First-principles data

An In atom (neighbours O at 2.10, 2.11, 2.15, 2.29 and 2.42 Å; H at 1.90 Å; nearest metal In at 3.15 Å; 1.9 Å from the defect) at an O vacancy holding two H (charge 0; as two H on metals; the missing O was bonded to 2 In and 2 Zn; nearest metals In at 2.2 Å, In at 2.2 Å, Zn at 2.4 Å, Zn at 3.1 Å and Zn at 3.1 Å) in In-Ga-Zn oxide (amorphous, 2:1:3 metal atomic ratio) was studied in HSE06 ΔSCF on r2SCAN geometries (remark: not checked against measurements; a learned potential made the glass), where its In 3d binding energy relative to the average for indium in the defect-free film equals -0.34 eV.
An In atom (with a share of the trapped electrons; neighbours O at 2.13, 2.14, 2.14, 2.19 and 2.38 Å; nearest metal Zn at 2.88 Å; 2.39 Å from the defect) at an O vacancy holding one H (charge -1; as H on metal; the missing O was bonded to 2 In, 1 Ga and 1 Zn; nearest metals In at 1.7 Å, Ga at 2.0 Å, In at 2.4 Å, Zn at 2.7 Å and Zn at 3.4 Å) in low-density a-InGaZnO4 model with ρ = 4.75 g·cm⁻³ was studied in r2SCAN ΔSCF (remark: not checked against measurements; a learned potential made the glass; it may ionize in a larger cell; metals trap two of the electrons, and in HSE06 such forms are almost never as stable as charge +1; without the cell's charged background, about 0.2 eV higher per unit of positive charge), where its In 3d binding energy relative to the average for indium in the defect-free film equals -0.51 eV.
The metal atom (of those within 4 Å) whose 1s level changes most at an O vacancy (charge +2) in In-Ga-Zn oxide (amorphous, 3:1:1 metal atomic ratio) was studied in HSE06 ΔSCF on r2SCAN geometries (remark: not checked against measurements; a learned potential made the glass; without the cell's charged background, about 0.2 eV higher per unit of positive charge; some sites aren't minima in HSE06; some sites include a lasting rearrangement of the glass), where its mean In 3d core-level binding-energy shift over 23 In sites (relative to the In mean in the defect-free film) equals 0.54 eV, its min. ΔBE(In 3d) (23 In sites, vs. mean In BE of the defect-free film) equals 0.10 eV, its In 3d chemical shift with respect to the average In 3d binding energy in the defect-free film, highest of 23 sites where that atom is indium equals 1.04 eV, its mean In 3d binding energy of the 8 sites bound to 4 O minus that of all In atoms in the defect-free film equals 0.79 eV and its mean In 3d binding energy of the 14 sites bound to 5 O minus that of all In atoms in the defect-free film equals 0.38 eV.
An In atom (with a share of the trapped electrons; neighbours O at 2.19, 2.22, 2.32 and 2.33 Å; nearest metal Ga at 2.78 Å; 2.63 Å from the defect) at interstitial H (charge -1; as a hydroxyl; nearest metals Ga at 2.4 Å, In at 2.6 Å, Ga at 2.7 Å, Ga at 2.9 Å and Ga at 2.9 Å) in amorphous In-Ga-O with In:Ga = 1:5 was studied in r2SCAN ΔSCF (remark: not checked against measurements; a learned potential made the glass; metals trap two of the electrons, and in HSE06 such forms are almost never as stable as charge +1; without the cell's charged background, about 0.2 eV higher per unit of positive charge), where its In 3d binding energy relative to the average for indium in the defect-free film equals -0.54 eV.
The nearest metal to an H on metal at interstitial H (charge -1) in In-Ga-Zn oxide (amorphous, 4:1:1 metal atomic ratio) was studied in LAK ΔSCF on r2SCAN geometries (remark: not checked against measurements; a learned potential made the glass; without the cell's charged background, about 0.2 eV higher per unit of positive charge; some sites aren't minima in HSE06; some sites include a lasting rearrangement of the glass; most sites probably have a lower form), where its mean In 3d core-level binding-energy shift over 15 In sites (relative to the In mean in the defect-free film) equals -0.10 eV, its min. ΔBE(In 3d) (15 In sites, vs. mean In BE of the defect-free film) equals -0.42 eV, its In 3d chemical shift with respect to the average In 3d binding energy in the defect-free film, highest of 15 sites where that atom is indium equals 0.19 eV and its ΔEB(In 3d) averaged over the 9 sites with a first coordination shell of 4 O and 1 H, measured from the mean In value in the film without defects equals -0.08 eV.
An In atom (with a share of the trapped electrons; neighbours O at 2.08, 2.14, 2.31 and 2.39 Å; nearest metal Zn at 2.51 Å; 3.5 Å from the defect) at interstitial H (charge -1; as a hydroxyl; nearest metals Zn at 2.5 Å, In at 2.6 Å, In at 2.8 Å, Zn at 2.8 Å and In at 3.5 Å) in amorphous In-Zn oxide (In:Zn = 1:1) was studied in LAK ΔSCF on r2SCAN geometries (remark: not checked against measurements; a learned potential made the glass; it may ionize in a larger cell; metals trap two of the electrons, and in HSE06 such forms are almost never as stable as charge +1; includes a lasting rearrangement of the glass; without the cell's charged background, about 0.2 eV higher per unit of positive charge), where its In 3d binding energy relative to the average for indium in the defect-free film equals -0.48 eV.
An In atom (with a share of the trapped electrons; neighbours O at 2.17, 2.20 and 2.29 Å; nearest metal In at 2.92 Å; 4.08 Å from the defect) at an O vacancy holding one H (charge -1; as H on metal; the missing O was bonded to 2 In and 2 Ga; nearest metals Ga at 1.8 Å, In at 2.4 Å, Ga at 2.5 Å, In at 3.1 Å and In at 3.3 Å) in In-Ga-Zn oxide (amorphous, 2:3:1 metal atomic ratio) was studied in LAK ΔSCF on r2SCAN geometries (remark: not checked against measurements; a learned potential made the glass; it may ionize in a larger cell; metals trap two of the electrons, and in HSE06 such forms are almost never as stable as charge +1; without the cell's charged background, about 0.2 eV higher per unit of positive charge), where its In 3d binding energy relative to the average for indium in the defect-free film equals -0.51 eV.
An In atom (neighbours O at 2.03, 2.12, 2.12, 2.25, 2.35 and 2.52 Å; nearest metal In at 3.09 Å) in In-Ga-Zn oxide (amorphous, 5:1:6 metal atomic ratio) (non-defective cell, melt-quench realization 7) was studied in LAK ΔSCF on r2SCAN geometries (remark: not checked against measurements; a learned potential made the glass), where its In 3d binding energy relative to the average for indium in the defect-free film equals 0.15 eV.
An In atom (neighbours O at 2.09, 2.09, 2.12, 2.18, 2.32 and 2.35 Å; nearest metal Ga at 3.03 Å; 2.92 Å from the defect) at interstitial H (charge +1; as a hydroxyl; nearest metals In at 2.8 Å, In at 2.9 Å, In at 2.9 Å, In at 3.0 Å and In at 3.0 Å) in In-Ga-Zn oxide (amorphous, 10:1:1 metal atomic ratio) was studied in HSE06 ΔSCF on r2SCAN geometries (remark: not checked against measurements; a learned potential made the glass; includes a lasting rearrangement of the glass; without the cell's charged background, about 0.2 eV higher per unit of positive charge), where its In 3d binding energy relative to the average for indium in the defect-free film equals -0.27 eV.
Within LAK ΔSCF on r2SCAN geometries, the nearest metal to an H on metal at an O vacancy holding two H (charge 0) in amorphous In-Ga-O with In:Ga = 1:1 (remark: not checked against measurements; a learned potential made the glass; some sites include a lasting rearrangement of the glass) is found to have a mean In 3d core-level binding-energy shift over 7 In sites (relative to the In mean in the defect-free film) of -0.03 eV, a min. ΔBE(In 3d) (7 In sites, vs. mean In BE of the defect-free film) of -0.34 eV, an In 3d chemical shift with respect to the average In 3d binding energy in the defect-free film, highest of 7 sites where that atom is indium of 0.30 eV and a 1-sigma scatter of the In 3d core-electron binding energy shift (ΔCEBE) across 7 sites where the atom concerned is indium of 0.22 eV.
Within HSE06 ΔSCF on r2SCAN geometries, an In atom (with a share of the trapped electrons; neighbours O at 2.08, 2.28, 2.34 and 2.40 Å; nearest metal Ga at 2.79 Å; 4.92 Å from the defect) at interstitial H (charge -1; as a hydroxyl; nearest metals Ga at 2.3 Å, Ga at 2.6 Å, Zn at 2.6 Å, Ga at 2.7 Å and In at 2.9 Å) in In-Ga-Zn oxide (amorphous, 3:2:1 metal atomic ratio) (remark: not checked against measurements; a learned potential made the glass; it may ionize in a larger cell; metals trap two of the electrons, and in HSE06 such forms are almost never as stable as charge +1; without the cell's charged background, about 0.2 eV higher per unit of positive charge) is found to have an In 3d binding energy relative to the average for indium in the defect-free film of -0.50 eV.
Within r2SCAN ΔSCF, an In atom (neighbours O at 1.99, 2.02, 2.15 and 2.18 Å; nearest metal Zn at 3.09 Å; 1.69 Å from the defect) at an O vacancy (charge +2; the missing O was bonded to 2 In and 1 Zn; nearest metals In at 1.7 Å, In at 2.4 Å, Zn at 2.8 Å, Ga at 3.1 Å and Zn at 3.5 Å) in In-Ga-Zn oxide (amorphous, 2:1:2 metal atomic ratio) (remark: not checked against measurements; a learned potential made the glass; without the cell's charged background, about 0.2 eV higher per unit of positive charge) is found to have an In 3d binding energy relative to the average for indium in the defect-free film of 0.45 eV.
Within r2SCAN ΔSCF, an In atom (neighbours O at 2.09, 2.11, 2.16, 2.20, 2.22 and 2.26 Å; nearest metal Ga at 3.07 Å) in amorphous In-Ga oxide (In:Ga = 1:2) (defect-free, quenched sample 6) (remark: not checked against measurements; a learned potential made the glass) is found to have an In 3d binding energy relative to the average for indium in the defect-free film of -0.03 eV.
Within LAK ΔSCF on r2SCAN geometries, an In atom (neighbours O at 2.14, 2.19, 2.23, 2.27 and 2.50 Å; H at 1.79 Å; nearest metal In at 3.30 Å; 1.79 Å from the defect) at interstitial H (charge -1; as H on metal; nearest metals In at 1.8 Å, In at 2.2 Å, In at 2.8 Å, In at 3.0 Å and In at 3.3 Å) in amorphous In-Zn-O with In:Zn = 5:1 (remark: not checked against measurements; a learned potential made the glass; the structure isn't a minimum in HSE06; usually not the lowest form at this charge; without the cell's charged background, about 0.2 eV higher per unit of positive charge) is found to have an In 3d binding energy relative to the average for indium in the defect-free film of -0.09 eV.
Within r2SCAN ΔSCF on HSE06 geometries, an In atom (bonded to 5 O at 2.09 to 2.17 Å and 1 F at 2.21 Å; bonded to the added F; 4.4 Å into the amorphous InGaZnO4 from the interface) at an O vacancy with added H and F (charge +2; 2.9 Å into the amorphous InGaZnO4 from the interface) in a stack of amorphous SiO2 on amorphous InGaZnO4 (remark: atoms' shifts narrowly missed their lab check; one small model of the interface; includes a wider rearrangement of the stack) is found to have an In 3d binding energy shift relative to the average inside the defect-free amorphous InGaZnO4 of 0.44 eV.
Within HSE06 ΔSCF on r2SCAN geometries, an In atom (with a share of the trapped electrons; neighbours O at 2.08, 2.13, 2.17 and 2.59 Å; nearest metal In at 2.89 Å; 1.43 Å from the defect) at an O vacancy with one H 3.3 Å away (charge -1; as H on metal; the missing O was bonded to 3 In; the metals nearest to the vacant site are In at 1.4 Å, In at 1.9 Å, In at 2.3 Å, In at 3.1 Å and In at 3.8 Å) in am-In2O3 (remark: not checked against measurements; a learned potential made the glass; metals trap two of the electrons, and in HSE06 such forms are almost never as stable as charge +1; without the cell's charged background, about 0.2 eV higher per unit of positive charge) is found to have an In 3d binding energy relative to the average for indium in the defect-free film of -0.08 eV.
Within r2SCAN ΔSCF, an In atom (neighbours O at 2.09, 2.10, 2.16, 2.17, 2.27 and 2.60 Å; nearest metal Zn at 3.08 Å) in In-Ga-Zn oxide (amorphous, 1:4:1 metal atomic ratio) (non-defective cell, melt-quench realization 4) (remark: not checked against measurements; a learned potential made the glass) is found to have an In 3d binding energy relative to the average for indium in the defect-free film of -0.08 eV.
An In atom (with a share of the trapped electrons; neighbours O at 2.08, 2.15, 2.27 and 2.33 Å; nearest metal In at 2.83 Å; 1.94 Å from the defect) at an O vacancy (charge 0; the missing O was bonded to 2 In and 1 Ga; nearest metals In at 1.7 Å, In at 1.9 Å, Ga at 2.0 Å, In at 3.6 Å and In at 3.8 Å) in amorphous In-Ga-O with In:Ga = 2:1 was studied in r2SCAN ΔSCF (remark: not checked against measurements; a learned potential made the glass), where its In 3d binding energy relative to the average for indium in the defect-free film equals -0.52 eV.
Within LAK ΔSCF on r2SCAN geometries, an In atom (with a share of the trapped electrons; neighbours O at 2.12, 2.26, 2.41, 2.46 and 2.53 Å; nearest metal Ga at 3.24 Å; 1.85 Å from the defect) at an O vacancy (charge 0; the missing O was bonded to 2 In and 1 Ga; nearest metals In at 1.9 Å, In at 2.1 Å, Ga at 2.1 Å, In at 3.4 Å and In at 3.5 Å) in amorphous In-Ga oxide (In:Ga = 3:1) (remark: not checked against measurements; a learned potential made the glass; it may ionize in a larger cell) is found to have an In 3d binding energy relative to the average for indium in the defect-free film of -0.41 eV.
Within HSE06 ΔSCF, an In atom (bonded to 5 O at 2.04 to 2.46 Å; 2.9 Å from the defect's centre; 1.0 Å into the amorphous InGaZnO4 from the interface) at an O vacancy with added H (charge +3; 1.6 Å into the amorphous InGaZnO4 from the interface) in a stack of amorphous Al2O3 on an amorphous InGaZnO4 substrate (remark: atoms' shifts narrowly missed their lab check; one small model of the interface; includes a wider rearrangement of the stack; an unsure alignment; atoms move off their sites; the passivant doesn't stay bonded at the defect) is found to have an In 3d binding energy shift relative to the average inside the defect-free amorphous InGaZnO4 of 1.32 eV.
An In atom (neighbours O at 2.08, 2.10, 2.14, 2.27 and 2.36 Å; nearest metal Zn at 3.00 Å) in In-Ga-Zn oxide (amorphous, 1:3:6 metal atomic ratio) (non-defective cell, melt-quench realization 6) was studied in HSE06 ΔSCF on r2SCAN geometries (remark: not checked against measurements; a learned potential made the glass), where its In 3d binding energy relative to the average for indium in the defect-free film equals 0.44 eV.
An In atom (neighbours O at 2.06, 2.09, 2.09, 2.09 and 2.28 Å; nearest metal In at 3.25 Å; 2.26 Å from the defect) at an O vacancy (charge +2; the missing O was bonded to 3 In and 1 Zn; nearest metals In at 2.3 Å, In at 2.3 Å, In at 2.6 Å, Zn at 2.7 Å and In at 3.3 Å) in amorphous In-Zn-O with In:Zn = 2:1 was studied in r2SCAN ΔSCF (remark: not checked against measurements; a learned potential made the glass; includes a lasting rearrangement of the glass; without the cell's charged background, about 0.2 eV higher per unit of positive charge), where its In 3d binding energy relative to the average for indium in the defect-free film equals 0.07 eV.
An In atom (neighbours O at 2.06, 2.08, 2.16, 2.22 and 2.27 Å; nearest metal Zn at 2.98 Å) in In-Ga-Zn oxide (amorphous, 1:1:4 metal atomic ratio) (non-defective cell, melt-quench realization 6) was studied in r2SCAN ΔSCF (remark: not checked against measurements; a learned potential made the glass), where its In 3d binding energy relative to the average for indium in the defect-free film equals -0.08 eV.
An In atom (with a share of the trapped electrons; neighbours O at 2.17, 2.18, 2.50 and 2.53 Å; nearest metal Zn at 2.66 Å; 1.79 Å from the defect) at an O vacancy holding one H (charge -1; as H on metal; the missing O was bonded to 1 In and 3 Zn; nearest metals Zn at 1.7 Å, In at 1.8 Å, Zn at 2.2 Å, Zn at 2.5 Å and Zn at 3.5 Å) in amorphous In-Ga-Zn oxide (In:Ga:Zn = 1:1:2) was studied in r2SCAN ΔSCF (remark: not checked against measurements; a learned potential made the glass; it may ionize in a larger cell; metals trap two of the electrons, and in HSE06 such forms are almost never as stable as charge +1; without the cell's charged background, about 0.2 eV higher per unit of positive charge), where its In 3d binding energy relative to the average for indium in the defect-free film equals -0.81 eV.